Simulation summary

With HSE06, we obtain for an Au(Si) center in orthorhombic Si2CN4 in No. 41 (remark: this charge state isn't settled) a nearest-neighbour Au–C distance, charge state +2 of 1.97 Å, an Au off-site displacement, q = +2 of 1.11 Å, a nearest-neighbour Au–C distance, charge state +1 of 1.88 Å, an Au off-site displacement, q = +1 of 1.26 Å, a nearest-neighbour Au–N distance, charge state 0 of 1.99 Å and an Au off-site displacement, q = 0 of 0.55 Å.